Simulation summary

According to r2SCAN+U, Y11W12SbO48 (Cm) has a ρ of 7.15 g cm⁻³ and an energy above the lowest-energy combination of other phases of 85 meV/atom.